| crystal | space group | theory | result |
|---|---|---|---|
| Y4AsTe3 | Cmmm | r2SCAN+rVV10 | ρ 6.05 g cm⁻³; decomposition energy (negative if stable) 18 meV/atom; E_coh 5.16 eV atom⁻¹; total density of states (TDOS) at EF 0.42 per eV per atom |
| MgCr2Se4 | Fd-3m | r²SCAN | ρ 4.79 g cm⁻³; decomposition energy (negative if stable) -16 meV/atom; E_coh 3.72 eV atom⁻¹ |
| LuFe4B | P6/mmm | r²SCAN | ρ 8.89 g cm⁻³; decomposition energy (negative if stable) 34 meV/atom; E_coh 5.05 eV atom⁻¹; total density of states (TDOS) at EF 0.36 per eV per atom |
| RuVO4 | #65 | r²SCAN | ρ 5.90 g cm⁻³; decomposition energy (negative if stable) 35 meV/atom; E_coh 5.60 eV atom⁻¹; total density of states (TDOS) at EF 0.45 per eV per atom |
| AgIn3P2Se2 | P-4m2 | r²SCAN | ρ 5.19 g cm⁻³; decomposition energy (negative if stable) 6 meV/atom; E_coh 3.19 eV atom⁻¹ |
| LaMgAg | #189 | r²SCAN | ρ 5.71 g cm⁻³; decomposition energy (negative if stable) -18 meV/atom; E_coh 3.11 eV atom⁻¹; total density of states (TDOS) at EF 1.04 per eV per atom |
| NaCl-type ZrAs | - | r²SCAN | ρ 6.78 g cm⁻³; decomposition energy (negative if stable) 64 meV/atom; E_coh 5.54 eV atom⁻¹; total density of states (TDOS) at EF 0.51 per eV per atom |
| BiAlTeO6 | #149 | r2SCAN+rVV10 | ρ 6.87 g cm⁻³; decomposition energy (negative if stable) 2 meV/atom; E_coh 4.78 eV atom⁻¹ |